According to r2SCAN+rVV10, LiPaO₃ (R3c) has a ρ_calc of 7.31 g/cm3, an energy above the convex hull of competing phases of 25 meV atom⁻¹ and a cohesive energy of 6.75 eV per atom.